Simulation summary

Formula  Symmetry  Functional  RPA adsorption energy of CO [eV]
tetragonal Ag1 Au5 Ga1 (001)  P4/mmm  RPA, on RPBE's structures  -0.06